## gas-phase oxygen atom transfer reaction MoO2Br2 + CO → MoOBr2 + CO2
ωB97X-D3(BJ) results
Mo-O distance (reacting bond in the first reactant): 1.66 Å
Mo-O Mayer bond order (reacting bond in the first reactant): 2.00
Hirshfeld charge on the Mo in the first reactant: 0.83 e

## layered hexagonal (held flat) AlN with Sc on 16.7% of the cation sites, clamped to the wurtzite phase's (0001) plane at -2% biaxial strain, one quasi-random Al40Sc8N48 cell
DFT-LDA results
remark: not checked against measurements
energy relative to the wurtzite film: 455.5 meV per formula unit

## reduced-density amorphous InGaZnO4 (ρ = 4.75 g cm⁻³), O atom (bonded to 2 In and 1 Zn; 3.36 Å from the defect) at an O vacancy (charge 0; the missing O was bonded to 2 In and 1 Ga; nearest metals In at 1.7 Å, Ga at 1.7 Å, In at 1.8 Å, Zn at 3.4 Å and In at 3.8 Å)
r²SCAN results
remark: such values missed their lab check; a learned potential made the glass
quadrupole coupling C_Q of ¹⁷O: 3.18 MHz
field-gradient asymmetry η: 0.89

## a-SiO2 with OH:Si = 1:6 (Si36O75H6 cell), one NH3 molecule, at one cell's bottleneck, in a ring of 9 Si and 9 O atoms, centred 1.73 Å from the nearest atom of the undisturbed glass, closest contact H to O 1.88 Å
r2SCAN on r2SCAN+rVV10 geometries results
remark: not checked against measurements; the glass is a bond-switching model
barrier to permeation (highest point of the easiest path through the glass, relative to the free gas): 0.47 eV
barrier to diffusion (highest point of the easiest path through the glass, relative to the lowest site): 1.03 eV

## the 180° domain wall on (010) in polar orthorhombic (Pca21) ZrO2, with the tetragonal pattern reversed and the polar layers in register, which is locally Pbca, at +1% biaxial strain across the polar axis
HSE06 on r2SCAN+rVV10 geometries results
remark: not checked against measurements
calculated band gap (of a single domain, on the supercell's k-mesh): 5.53 eV
calculated band gap (with the walls, on the supercell's k-mesh): 5.42 eV
valence band edge relative to a single domain's: -0.01 eV
conduction band edge relative to a single domain's: -0.12 eV

## aqueous [Fe(C2H3O2)(OH)(H2O)4]⁺, octahedral, sextet, ligand bound by 1 carboxyl O; ligand, in any protonation state: acetate
ωB97M-V/SMD//B3LYP-D4 with no outer waters results
Wiberg bond order from Fe to the ligand's carboxyl O: 0.26
Wiberg bond order from Fe to hydroxide: 0.65
lowest Wiberg bond order from Fe to water: 0.19
highest Wiberg bond order from Fe to water: 0.24

## amorphous SiO2 surface bearing 4.1 OH groups per nm², reaction O-H* + Ta(NMe2)5 → O-Ta(NMe2)4* + HNMe2 (Ta(NMe2)5 = pentakis(dimethylamido)tantalum) at a full inhibitor layer of acetic acid (bound by AcOH + OH* → C2H3O2* + H2O; 3.4 per nm²), less one molecule per cell,, 1.45 nm² cell, gas at 10 Pa
transition-state theory on rev-vdW-DF2//r2SCAN+rVV10 results
remark: not checked against measurements; from a constrained structure, not a true saddle; one patch of a glass that a learned potential made; the slab has a lower form; with estimated vibrations
Arrhenius activation energy of the reaction from the adsorbed state (250 °C): 0.27 eV
log10 of the rate constant of the reaction from the adsorbed state in s⁻¹ (250 °C): 10.1
log10 of the reaction probability per collision (250 °C): -6.9

## interstitial B at the Σ7 (321)[-111] symmetric tilt grain boundary in CsCl-type RuAl, 1.0 solute atoms per nm²
r²SCAN results
remark: not checked against measurements
segregation energy from the same sort of site in bulk RuAl (negative if bound) (most stable site): -1.48 eV

## bare C54-TiSi2(001), tricarbonyl(trimethylenemethane)ruthenium adsorbed on a full inhibitor layer of (dimethylamino)trimethylsilane (bound by SiMe3(NMe2) → SiC3H9* + C2H6N*; 1.3 per nm²), less one molecule per cell,, 1.57 nm² cell
optB88-vdW//r2SCAN+rVV10 results
remark: not checked against measurements; the adsorbed molecule has taken so much charge that it has all but reacted; the slab has a lower form
molecular adsorption energy (negative if bound): -2.93 eV

## surface step cyclo[CH2CH2CH2CH2CH2]* → cyclo[CH2CH2CH2CH2CH]* + H* on the Ru/Si-terminated CsCl-type RuSi(110) surface
rev-vdW-DF2 results
remark: not checked against measurements
reaction energy (each species adsorbed separately): 0.59 eV

## amorphous In-Ga-Zn oxide (In:Ga:Zn = 2:2:1), Ga atom (bonded to 4 O; to 5 O without the defect; 3.73 Å from the defect) at interstitial H (charge -1; as H on metal; nearest metals Ga at 1.6 Å, Ga at 2.4 Å, Zn at 2.5 Å, Zn at 3.0 Å and In at 3.5 Å)
LAK on r2SCAN geometries results
remark: such values missed their lab check; a learned potential made the glass; usually not the lowest form at this charge; includes a lasting rearrangement of the glass; the sign means little, as η is near 1
quadrupole coupling C_Q of ⁷¹Ga: -14.3 MHz

## gas-phase DEA reaction LuI2 + e⁻ → LuI⁻ + I
ωB97M-V//ωB97X-D3(BJ) results
remark: not checked against measurements; includes a large, rough spin-orbit shift
thermochemical threshold energy at 0 K: 2.60 eV

## amorphous InGaZnO_x (In/Ga/Zn molar ratio 1/3/2), O atom (bonded to 2 Ga and 2 Zn; 3.18 Å from the defect) at interstitial H (charge -1; as H on metal; nearest metals Zn at 1.6 Å, Ga at 1.8 Å, Zn at 2.8 Å, Zn at 2.9 Å and Ga at 2.9 Å)
r²SCAN results
remark: not checked against measurements; a learned potential made the glass; usually not the lowest form at this charge; without the cell's charged background, about 0.2 eV higher per unit of positive charge; with the core hole its sign may differ
initial-state O 1s binding-energy shift (relative to its element's mean in the defect-free film): 0.15 eV
initial-state O 1s binding-energy shift (relative to the same atom without the defect): 0.10 eV

## Cl⁻ + SnCl(OH)⁺ ion-pair channel of gas-phase SnCl2(OH) under electron impact
PBE0-D3(BJ)//ωB97X-D3(BJ) results
remark: not checked against measurements
thermochemical threshold energy at 0 K: 7.99 eV

## the reaction SiF* → F* + Si* on Mo(321)
RPBE//rev-vdW-DF2 results
activation barrier from the adsorbed reactant: 0.63 eV

## gaseous W(NtBu)2(OiPr)2
PBE0-D3(BJ) results
dipole moment: 0.96 D
HOMO energy: -6.36 eV
calculated HOMO-LUMO gap: 6.08 eV
zero-point energy: 1180.4 kJ/mol
standard entropy at 298 K: 722 J/(mol K)
harmonic wavenumber of the strongest infrared band: 1022 cm-1